DFT results

We ran optB88-vdW on cubic WFeCoSi (F-43m, no. 216) and found that its volume is 12.3 Å³/atom.